DFT results

Within MACE-MPA-0 (machine-learned potential), Cu<sub>7</sub>LaO<sub>12</sub> (Im-3) is found to have a polycrystalline shear modulus in the Voigt-Reuss-Hill approximation of 59.75 GPa, an E<sub>VRH</sub> of 160.1 GPa, a second-order elastic constant C<sub>11</sub> of 238.7 GPa, a second-order elastic constant C<sub>12</sub> of 130.9 GPa, a second-order elastic constant C<sub>44</sub> of 63.98 GPa and a ν<sub>H</sub> of 0.340.

Within SevenNet-0 (machine-learned potential), Co<sub>4</sub>MoTi<sub>5</sub> (P4/mmm) is found to have a polycrystalline shear modulus in the Voigt-Reuss-Hill approximation of 20.15 GPa, an E<sub>VRH</sub> of 58.21 GPa, a second-order elastic constant C<sub>11</sub> of 211.0 GPa, a second-order elastic constant C<sub>12</sub> of 158.8 GPa, a second-order elastic constant C<sub>13</sub> of 156.8 GPa and a second-order elastic constant C<sub>33</sub> of 200.0 GPa.

Within SevenNet-l3i5 (machine-learned potential), CoFeSe<sub>3</sub> (Cmc2<sub>1</sub>) is found to have a polycrystalline shear modulus in the Voigt-Reuss-Hill approximation of 49.97 GPa, an E<sub>VRH</sub> of 131.9 GPa, a ν<sub>H</sub> of 0.319, a speed of sound (longitudinal, polycrystalline) of 5.086 km/s, an aggregate shear-wave velocity V<sub>S</sub> of 2.620 km/s and a Debye characteristic temperature from elastic data of 346.3 K.

Within MACE-MPA-0 (machine-learned potential), Nb2TaVGe2 (Immm) (on the lattice of Zr2TaVGe2) is found to have a polycrystalline shear modulus in the Voigt-Reuss-Hill approximation of 42.12 GPa, an E<sub>VRH</sub> of 111.2 GPa, a ν<sub>H</sub> of 0.320, a speed of sound (longitudinal, polycrystalline) of 4.273 km/s, an aggregate shear-wave velocity V<sub>S</sub> of 2.199 km/s and a Debye characteristic temperature from elastic data of 280.4 K.

Within MACE-MPA-0 (machine-learned potential), bridgmanite (MgSiO<sub>3</sub>) (Pnma) is found to have a polycrystalline shear modulus in the Voigt-Reuss-Hill approximation of 153.7 GPa, an E<sub>VRH</sub> of 378.8 GPa, a ν<sub>H</sub> of 0.232, a speed of sound (longitudinal, polycrystalline) of 10.56 km/s, an aggregate shear-wave velocity V<sub>S</sub> of 6.239 km/s and a Debye characteristic temperature from elastic data of 1011 K. In experiments on it, the shear modulus is 184.2 GPa (bridgmanite), the Poisson's ratio is 0.2 (perovskite), the longitudinal speed of sound is 10.94 km/s (perovskite, 298 K), the transverse speed of sound is 6.49 km/s (perovskite, 298 K, ultrasonic) and the Debye temperature is 1094 K (perovskite, 298 K, from elastic constants, from room-temperature elastic moduli). In experiments on MgSiO3 (phase not stated), the Young's modulus is 90 GPa (ceramic).

RhPt5Ru4 (P4/mmm) was studied in MACE-MPA-0 (machine-learned potential), where its polycrystalline shear modulus in the Voigt-Reuss-Hill approximation equals 138.9 GPa, its E<sub>VRH</sub> equals 359.4 GPa, its second-order elastic constant C<sub>11</sub> equals 475.4 GPa, its second-order elastic constant C<sub>12</sub> equals 166.3 GPa, its second-order elastic constant C<sub>13</sub> equals 227.7 GPa and its second-order elastic constant C<sub>33</sub> equals 417.9 GPa.

BiIn2FeO6 (R3) was studied in HSE (remark: not the ground state), where its polycrystalline shear modulus in the Voigt-Reuss-Hill approximation equals 58.66 GPa, its E<sub>VRH</sub> equals 157.7 GPa, its second-order elastic constant C<sub>11</sub> equals 279.9 GPa, its second-order elastic constant C<sub>12</sub> equals 153.3 GPa, its second-order elastic constant C<sub>13</sub> equals 121.1 GPa and its second-order elastic constant C<sub>33</sub> equals 202.6 GPa.

Au<sub>7</sub>Co (I4/mmm) was studied in PET-OMat-S (machine-learned potential) (remark: not the ground state), where its polycrystalline shear modulus in the Voigt-Reuss-Hill approximation equals 16.17 GPa, its E<sub>VRH</sub> equals 46.64 GPa, its second-order elastic constant C<sub>11</sub> equals 146.3 GPa, its second-order elastic constant C<sub>12</sub> equals 128.2 GPa, its second-order elastic constant C<sub>13</sub> equals 128.0 GPa and its second-order elastic constant C<sub>33</sub> equals 144.6 GPa.

Within PET-MAD-S 1.6 (machine-learned potential), Pd5Cu3 (I4mm) (on the lattice of Ag5Cu3) is found to have a polycrystalline shear modulus in the Voigt-Reuss-Hill approximation of 36.78 GPa, an E<sub>VRH</sub> of 97.42 GPa, a second-order elastic constant C<sub>11</sub> of 132.9 GPa, a second-order elastic constant C<sub>12</sub> of 68.61 GPa, a second-order elastic constant C<sub>13</sub> of 77.98 GPa and a second-order elastic constant C<sub>33</sub> of 117.0 GPa.

Within PET-OMat-S (machine-learned potential), Ag<sub>2</sub>CoSc<sub>3</sub> (P4/mmm) is found to have a polycrystalline shear modulus in the Voigt-Reuss-Hill approximation of 32.91 GPa, an E<sub>VRH</sub> of 87.78 GPa, a second-order elastic constant C<sub>11</sub> of 126.1 GPa, a second-order elastic constant C<sub>12</sub> of 61.73 GPa, a second-order elastic constant C<sub>13</sub> of 76.91 GPa and a second-order elastic constant C<sub>33</sub> of 108.6 GPa.

TiLi<sub>4</sub>S<sub>4</sub> (I-42m) was studied in PET-OMAD-S (machine-learned potential), where its polycrystalline shear modulus in the Voigt-Reuss-Hill approximation equals 12.23 GPa, its E<sub>VRH</sub> equals 31.63 GPa, its second-order elastic constant C<sub>11</sub> equals 58.59 GPa, its second-order elastic constant C<sub>12</sub> equals 12.83 GPa, its second-order elastic constant C<sub>13</sub> equals 16.76 GPa and its second-order elastic constant C<sub>33</sub> equals 29.59 GPa.

Within PET-OMat-S (machine-learned potential), Cr2Fe (Fmmm) is found to have a polycrystalline shear modulus in the Voigt-Reuss-Hill approximation of 99.16 GPa, an E<sub>VRH</sub> of 248.0 GPa, a ν<sub>H</sub> of 0.251, a speed of sound (longitudinal, polycrystalline) of 6.208 km/s, an aggregate shear-wave velocity V<sub>S</sub> of 3.582 km/s and a Debye characteristic temperature from elastic data of 525.3 K.